DFT results

RbNa5As2 (Immm), (010) facet, 4.5 Å thick layer
functional: HSE06 hybrid DFT
ionization potential: 2.91 eV

Sr2PtH6 (Cmce), (110) surface, 5.1 Å film
functional: N12-SX
ionization potential: 4.85 eV

UO2Br, sheet
functional: TASK
ionization potential: 5.81 eV

Mg2Cd3SSe4 (R3m), (11-20) facet, 8.4 Å thick layer
functional: TASK
ionization potential: 6.22 eV